{"compound": "wurtzite AlN doped with 4.17% Nd on the cation sites", "system": "stress-free, one quasi-random Al46Nd2N48 cell, single domain", "method": "r²SCAN+rVV10", "frozen-ion piezoelectric constant e33 [C m⁻²]": -0.47, "ionic contribution to the piezoelectric coefficient e33 [C m⁻²]": 1.99, "clamped-ion component C33 of the elastic tensor [GPa]": 454}
{"compound": "gaseous AlEt2⁺", "system": "singlet, cation of: diethylaluminium", "method": "ωB97X-D3(BJ)", "q_Hirshfeld(Al) [e]": 0.92, "net Hirshfeld charge on each C2H5 ligand [e]": 0.04}
{"compound": "amorphous Ga-Zn oxide (Ga:Zn = 1:2)", "system": "Zn atom (neighbours O at 1.94, 1.97, 2.03 and 2.15 Å; nearest metal Zn at 2.72 Å; 3.2 Å from the defect) at an O vacancy (charge +2; the missing O was bonded to 4 Zn; nearest metals Zn at 2.2 Å, Zn at 2.6 Å, Zn at 3.0 Å, Ga at 3.1 Å and Zn at 3.2 Å)", "method": "DFT-r2SCAN", "remark": "such values missed their lab check; a learned potential made the glass", "zinc-67 quadrupolar coupling C_Q [MHz]": 18.5, "quadrupolar asymmetry": 0.47}
{"compound": "HCl* → Cl* + H* on Al-terminated Al3Ta(110)", "method": "harmonic transition-state theory on rev-vdW-DF2", "remark": "this method missed its lab check on barriers; a lower minimum than the products' lies just after the saddle", "log10 of the reverse rate coefficient in s⁻¹ per surface site at 300 °C, for unit coverages of the reacting species": 1.6}
{"compound": "antiparallel bilayer PtS2 sliding from AbC AcB to AbC BaC stacking", "system": "sites lettered from the bottom, anions in capitals", "method": "rev-vdW-DF2", "remark": "the same calculation in r2SCAN+rVV10 missed its lab check; sensitive to the choice of valence shells", "shear domain wall width (Frenkel-Kontorova model) [nm]": 2.97}
{"compound": "zincblende indium monophosphide", "space_group": "F-43m, no. 216", "system": "Sn_In, charge +1, no free-carrier scattering", "method": "HSE06 (partly with r²SCAN force constants) + T-matrix and Boltzmann transport", "remark": "the same calculation in r2SCAN missed its lab check on dopants that give free carriers; the defect's scattering is probably a little low", "lattice thermal conductivity (LTC) with 1 × 10^17 defects/cm^3 at T = 300 K [W/(m K)]": 71.7, "300 K lattice thermal conductivity at a defect density of 1E18 cm-3 [W/(m K)]": 71.6, "phonon thermal conductivity at 300 K and a defect density of 1 × 10¹⁹ cm⁻³ [W/(m K)]": 70.1, "lattice thermal conductivity κL (300 K, 1e20 defects/cm³) [W/(m K)]": 60.0, "phonon heat conductivity for 1 × 10²¹ defects per cubic centimeter at 300 K [W/(m K)]": 33.8}
{"compound": "gas-phase dissociative electron attachment e⁻ + Si(NMe2)2(OEt) → Si(NMe2)2 + OEt⁻", "method": "r²SCAN-D4//ωB97X-D3(BJ)", "remark": "not checked against measurements", "thermochemical threshold at 0 K [eV]": 1.43}
{"compound": "aqueous conversion of [Fe(HP2O7)(OH)(H2O)3]⁻ (octahedral, sextet, ligand bound by 2 phosphoryl O, protonated at phosphoryl O) to [Fe(H2P2O7)(OH)2(H2O)2]⁻ (octahedral, sextet, ligand bound by 2 phosphoryl O, protonated at phosphoryl O ×2)", "system": "balanced by liquid water; ligand, in any protonation state: pyrophosphate", "method": "r²SCAN-D4/SMD//B3LYP-D4 with no outer waters", "remark": "not checked against measurements", "change in standard Gibbs free energy at 25 °C [kJ mol⁻¹]": 3.4}